r2SCAN+rVV10 run on MgBe3Te4 (P-43m) finished: volume = 25.1 A^3/atom
DFT (r2SCAN) run on LiBTe2 (No. 122) finished: volume = 23.5 A^3/atom